1. non-polar orthorhombic (Pbcn) HfO2 with Y on 6.25% of the cation sites and V on 6.25% of the cation sites, stress-free, one quasi-random Hf28Y2V2O64 cell: r²SCAN (remark: not checked against measurements) shortest edge of the pseudocubic cell 4.910 Å, middle edge of the pseudocubic cell 5.204 Å, longest edge of the pseudocubic cell 5.738 Å
2. antipolar orthorhombic (Pbca) ZrO2 with Mg on 3.12% of the cation sites and Nb on 6.25% of the cation sites, stress-free, one quasi-random Zr29Nb2MgO64 cell: GGA-PBEsol (remark: not checked against measurements) shortest edge of the pseudocubic cell 5.007 Å, middle edge of the pseudocubic cell 5.061 Å, longest edge of the pseudocubic cell 5.235 Å